[r²SCAN with HSE06 band edges] TaSrF₇ [P2₁/m, no. 11], substitutional tungsten on the tantalum site (WTa), in the growth that favours it most (remark: Its formation energy is below zero at every Fermi level, so either the crystal takes up this defect in bulk, or a competing phase that would limit it isn't listed): formation energy with the Fermi level at midgap = -1.10 eV
[r²SCAN] MnRuAl12 [Amm2]: G = 67.4 GPa, tensile modulus = 167 GPa, Poisson's ratio σ = 0.24, A_U = 0.43, ratio of bulk modulus to shear modulus = 1.59, longitudinal elastic wave velocity (v_l) = 7.28 km s⁻¹
[r²SCAN+rVV10] niobium triiodide (NbI₃) [C2/c, no. 15]: G = 10.0 GPa, tensile modulus = 24.2 GPa, Poisson's ratio σ = 0.21, density = 5.41 g/cc, K = 13.4 GPa, A_U = 0.27
[r²SCAN with HSE06 band edges] potassium orthostannate (K₄SnO₄) [P1̄, no. 2], substitutional antimony on the tin site (SbSn), in the growth that favours it most: formation energy with the Fermi level at midgap = -0.58 eV
[r²SCAN with spin–orbit coupling] AlZr₃C₂ MAX phase, holes (remark: The undoped crystal's own electrons and holes change the coefficient by 10 μV/K or more up to 10²¹ per cm³ at 300 K, up to 10²¹ at 600 K and up to 10²¹ at 900 K, and the second set's often at heavier doping and lower temperature too. Those values hang on the overlap, and on giving electrons and holes the same relaxation time. r2SCAN can close a real gap. HSE06 gives these bands no gap): maximum PF/τ at 300 K = 1.6 ×10¹⁰ W/(m K² s), maximum PF/τ at 600 K = 4.4 ×10¹⁰ W/(m K² s), maximum PF/τ at 900 K = 6.0 ×10¹⁰ W/(m K² s)
[HSE06] rhombohedral lanthanum aluminum oxide [R3̄c, no. 167], silicon-hydrogen pair (Si_Al–Hᵢ) (remark: Si_Al–H_i(+2) is lower with its parts further apart): E_b for Si_Al (q = +1) + Hᵢ (q = +1) ⇌ (Si_Al–Hᵢ) (q = +2) (positive = bound) = -0.25 eV
[r²SCAN+rVV10 shifted to the HSE06 gap] RuHg₂Br₈ [P1̄, no. 2]: α_direct at λ = 589 nm = 18 per μm, ideal solar cell efficiency for a 0.5 μm thick absorber with direct absorption only = 32.7 %
[r²SCAN with HSE06 band edges] NbMg₂N₃ [C2/c, no. 15], niobium antisite on the magnesium site (NbMg), in the growth that favours it most (remark: further charges may be stable): defect formation energy at the valence band maximum (q = +3) = -3.93 eV, defect formation energy at the valence band maximum (q = +2) = -2.27 eV